Sr2CoGe (R3m, #160), ε = +2% along [0001], all other strain components zero by SG4 (remark: doubtful) => average band velocity magnitude at E_F 2.634 10⁵ m/s
Cu3Mg (Pm-3m), on the lattice of Cu3Ag by optB86b-vdW (remark: doubtful) => average band velocity magnitude at E_F 10.53 10⁵ m/s
CaZn (Cmcm), +3.6% shear strain between [100] and [010] by BEEF-vdW (remark: doubtful) => average band velocity magnitude at E_F 4.454 10⁵ m/s
Cu3Au-type Ni3Sn, +2.4% axial strain in the [001] direction by LDA => average band velocity magnitude at E_F 1.468 10⁵ m/s
MgCa (Pm-3m) by HSE06 (remark: doubtful) => average band velocity magnitude at E_F 7.065 10⁵ m/s, Poisson's ratio ν_H in the Hill approximation 0.255
NiAs-type ZrTe (P63/mmc, #194) by SCAN (remark: doubtful) => average band velocity magnitude at E_F 3.752 10⁵ m/s
NiAs-type NiS by PBEsol (remark: doubtful) => average band velocity magnitude at E_F 3.694 10⁵ m/s
α-Ta2C (P-3m1, #164), -4.5% (10-10) biaxial strain, out-of-plane dimension fixed by HSE06 (remark: doubtful) => average band velocity magnitude at E_F 5.681 10⁵ m/s